BH₃/NH-terminated TiN(111), NH filling the next N layer, non-dissociative adsorption, θ = 1.08 nm⁻²; rev-vdW-DF2 (remark: not checked against measurements; an idealized termination; counts from the monomer, though the vapour can be largely dimers; a bond of the surface opens); adsorption energy (negative if bound) -1.31 eV
SiH2(NHtBu)2 adsorbed on hydroxylated anatase TiO2(001), with 4.7 terminal OH per nm², coverage 0.39 per nm², intact; r2SCAN+rVV10 (remark: not checked against measurements; the real surface's reconstruction is left out; at best metastable, as a reacted form is lower in r2SCAN+rVV10); adsorption energy (negative if bound) -1.14 eV
SiMe3Cl adsorbed on bare CoSi2(111), ending in a Si-Co-Si trilayer, coverage 0.91 per nm², intact; vdW-DF2 (remark: not checked against measurements); adsorption energy (negative if bound) -0.39 eV
TaF₅ adsorbed on the Ru(0001)(2×2)-O surface with O in hcp hollows at 1/4 ML, non-dissociative adsorption, θ = 0.99 nm⁻²; rev-vdW-DF2 (remark: not checked against measurements; counts from the monomer, though the vapour can be largely dimers); adsorption energy (negative if bound) -1.24 eV